DFT (r2SCAN) predicts that an O atom (bonded to 2 In, 1 Ga and 1 Zn; 2.89 Å from the defect) at interstitial H (charge -1; as H on metal; nearest metals Zn at 1.5 Å, Ga at 2.5 Å, Ga at 2.7 Å, In at 2.9 Å and Ga at 3.0 Å) in a-InGaZnO₄ obtained at a quenching rate of 3 K ps⁻¹ (remark: such values missed their lab check; a learned potential made the glass; usually not the lowest form at this charge; includes a lasting rearrangement of the glass) has a quadrupole coupling C_Q of ¹⁷O of 2.83 MHz and a field-gradient asymmetry η of 0.67.